Computed values

BaSrHfTiO₆ in F-43m, no. 216, at 15 gigapascals
functional: DFT-PBEsol
volume per atom: 12.3 Å3/atom

Ni in Fm-3m
functional: DFT-PBEsol
density ρ: 9.366 g/cc
average nearest-neighbor distance ⟨d_NN⟩: 2.451 Å
cell parameter a: 3.466 Å
mean distance d_avg of the 12 nearest atoms from the Ni site: 2.451 Å
lab value: density = 8.9 g/cm³ (fibre), a = 3.524 Å (fcc)